DFT results

We ran LDA on MoSi2-type PdTi2 [I4/mmm] (+1.5% biaxial strain in the (110) plane) and found that its average DOS within approximately ±0.2 eV of the Fermi level is 0.632 states/eV per atom, its mean Fermi speed is 4.082 10⁵ m/s, its strain energy per atom is 5.776 meV atom⁻¹ and its average in-plane stress (tensile positive) is 3.806 GPa. We ran PBEsol on ordered Mg0.5Cd0.25Zn0.25Te [Pmm2] and found that its mean atomic volume is 32 Å³ per atom. When the tin platinum molybdenum sulfide SnPtMo2S8 [P-6m2] is calculated with LDA, the average DOS within approximately ±0.4 eV of the Fermi level is 0.324 states/eV per atom. When FeCaOS [P21] is calculated with PET-OMat-S+D3(BJ) (machine-learned potential), the Voigt–Reuss–Hill shear modulus is 31.74 GPa, the Young's modulus (Voigt–Reuss–Hill average) is 82.93 GPa, the maximum zone-centre vibrational frequency of the computational cell is 545.3 cm-1, the Poisson's ratio (Hill) is 0.306, the longitudinal sound velocity vl (polycrystalline) is 5.850 km/s and the polycrystalline shear wave velocity is 3.091 km/s.